Calculated properties

## amorphous InGaZnO4, In atom (bonded to 6 O; to 5 O without the defect; 2.88 Å from the defect) at interstitial H (charge -1; as a hydroxyl; nearest metals Zn at 2.4 Å, Zn at 2.6 Å, In at 2.8 Å, In at 2.8 Å and In at 2.9 Å)
r2SCAN results
remark: not checked against measurements; a learned potential made the glass; it may ionize in a larger cell; metals trap two of the electrons, and in HSE06 such forms are almost never as stable as charge +1; without the cell's charged background, about 0.2 eV higher per unit of positive charge; with the core hole its sign may differ
initial-state contribution to the In 1s binding energy shift from the average over In atoms in the defect-free film: 0.29 eV
defect-induced initial-state shift in the In 1s binding energy of the same atom: -0.20 eV